{"compound": "YB6(111) [Pm-3m]/Na3P(10-10) [P63/mmc]", "method": "r2SCAN+rVV10 with HSE06 band edges", "remark": "this method failed a lab check: a barrier's change between two metals on one substrate", "φBn [eV]": -0.176, "φBp [eV]": 1.33}
{"compound": "Fm-3m TiN(100) on Pm-3m TlCl(110)", "method": "r2SCAN+rVV10", "shortest interatomic distance across the interface [Å]": 2.68, "interface dipole Δ [eV]": -0.313}